Within ωB97M-V/SMD//B3LYP-D4 with 12 explicit outer waters, the formation of [Zn(C2H7NO)(OH)(H2O)]⁺(aq) from [Zn(C2H7NO)(H2O)4]²⁺(aq) with release of H⁺ and 2 H2O into solution (ligand, in any protonation state: ethanolamine) (remark: this method missed its lab check; the method's mean absolute error on like measurements is 1.6 log units) is found to have a pK_a at 25 °C of 11.9 and a standard Gibbs free energy change for the reaction at 25 °C of 67.9 kJ mol⁻¹. Within ωB97M-V/SMD//B3LYP-D4 with 12 explicit outer waters, the aqueous equilibrium [CrF(H2O)5]²⁺ ⇌ [CrF(OH)(H2O)4]⁺ + H⁺ (remark: this method missed its lab check; the method's mean absolute error on like measurements is 1.6 log units) is found to have a pK_a at 25 °C of 2.6 and a standard Gibbs free energy change for the reaction at 25 °C of 15.0 kJ mol⁻¹. Within ωB97M-V/SMD//B3LYP-D4 with no outer waters and a literature proton hydration energy, the aqueous equilibrium [Fe(C6H5O2)(H2O)4]²⁺ ⇌ [Fe(C6H4O2)(H2O)4]⁺ + H⁺ (ligand, in any protonation state: catecholate) (remark: this method missed its lab check; the method's mean absolute error on like measurements is 4.1 log units; a ligand is largely a radical, so the oxidation state is only formal) is found to have a pK_a at 25 °C of -7.9 and a standard Gibbs free energy change for the reaction at 25 °C of -45.4 kJ mol⁻¹. the protolytic equilibrium [Ta(C6H6O7)(OH)3(H2O)] ⇌ H⁺ + [Ta(C6H5O7)(OH)3]⁻ + H2O in aqueous medium (ligand, in any protonation state: citrate) was studied in r2SCAN-D4/SMD//B3LYP-D4 with no outer waters and a literature proton hydration energy (remark: the same calculation in ωB97M-V/SMD missed its lab check; the method's mean absolute error on like measurements is 4.0 log units), where its pK_a at 25 °C equals -1.8. the acid dissociation [Ta(C3H2O4)(OH)3(H2O)] ⇌ [TaO(C3H2O4)(OH)2(H2O)]⁻ + H⁺ in water (ligand, in any protonation state: malonate) was studied in r2SCAN-D4/SMD//B3LYP-D4 with no outer waters and a literature proton hydration energy (remark: the same calculation in ωB97M-V/SMD missed its lab check; the method's mean absolute error on like measurements is 4.0 log units), where its pK_a at 25 °C equals 3.0. Within ωB97M-V/C-PCM//B3LYP-D4 with no outer waters and a literature proton hydration energy, the loss of H⁺ from [AsO2(OH)2]⁻ to give [AsO3(OH)]²⁻ in aqueous solution (remark: the same calculation in ωB97M-V/SMD missed its lab check) is found to have a pK_a at 25 °C of 16.5. the ionic dissociation of C2H3N3 in liquid H2O yielding C2H2N3⁻ + H⁺ (ligand, in any protonation state: 1,2,4-triazole) was studied in ωB97M-V/SMD//B3LYP-D4 with 12 explicit outer waters (remark: the method's mean absolute error on like measurements is 1.1 log units), where its pK_a at 25 °C equals 9.7 and its standard Gibbs free energy change for the reaction at 25 °C equals 55.4 kJ mol⁻¹. Within PBE0-D3(BJ)/SMD//B3LYP-D4 with no outer waters and a literature proton hydration energy, the solution-phase equilibrium [In(C4H5O6)(H2O)5]²⁺ ⇌ [In(C4H4O6)(H2O)4]⁺ + H⁺ + H2O (solvent: water) (ligand, in any protonation state: L-tartrate) (remark: the same calculation in ωB97M-V/SMD missed its lab check; the method's mean absolute error on like measurements is 4.1 log units) is found to have a pK_a at 25 °C of -1.1.